e + CrS → Cr+ + S- + e (ion-pair production, gas phase); r2SCAN-D4//ωB97X-D3(BJ) (remark: not checked against measurements); thermochemical onset at 0 K: 8.58 eV
the gas-phase dissociative ionization e⁻ + InCl3(CO) → InCl2(CO)⁺ + Cl + 2 e⁻; CCSD(T)//ωB97X-D3(BJ) (remark: not checked against measurements); thermochemical onset at 0 K: 11.46 eV